First-principles data

HSE06 hybrid DFT predicts that Sr$_{2}$CaRuO$_{6}$ (strontium calcium ruthenium oxide) [I4/m, No. 87] has a volume of 13.5 Å³ per atom.
HSE06 hybrid DFT predicts that Li$_{2}$MgCl$_{2}$Br$_{2}$ [Cmmm, No. 65] has a volume of 21.7 Å³ per atom.